Simulation summary

formula	space group	system	method	remark	result
RuAl (ruthenium monoaluminide)	Pm-3m	(6 -1 1) free surface, unreconstructed, vicinal to Al-ended (100), lowest-energy edge termination in PBEsol at midway chemical potentials, whose least coordinated atom is Al with 6 neighbours, stoichiometric	RPBE on rescaled PBEsol geometries	not checked against measurements	work function 3.62 eV
surface-hydroxylated (0001) α-Al2O3 (areal density of bridging OH = 15.3 nm⁻²)	-	C atom (in C9H17N2Zr; bonded to H, 2 C and Zr; one of 5 alike) of the adsorbed product of the step O-H* + ZrCp(NMe2)3 → O-Zr(C5H5)(NMe2)2* + HNMe2, coverage = 0.73/nm2	r2SCAN ΔSCF on r2SCAN+rVV10 geometries	its lab check passed, but had no case like this; the product may have lower forms	C 1s XPS binding energy referred to the vacuum level of the surface before adsorption and calibrated to a single measured peak 288.25 eV
In-Ga-Zn oxide (amorphous, 4:2:3 metal atomic ratio)	-	O atom (bonded to 2 In and 2 Zn at 1.93 to 2.38 Å), defect-free, melt-quenched sample 1	LAK on r2SCAN geometries	such values missed their lab check; a learned potential made the glass	oxygen-17 quadrupolar coupling C_Q 2.09 MHz
SiOCH, modeled as methylated amorphous SiO2 with 2.8 Si-CH3 and 1.4 OH per nm²	-	hexanethiol adsorbed, 1.45 nm² of surface per supercell	rev-vdW-DF2//r2SCAN+rVV10	not checked against measurements; one patch of a glass that a learned potential made; the slab may have a lower form	non-dissociative adsorption energy (negative if bound) -0.82 eV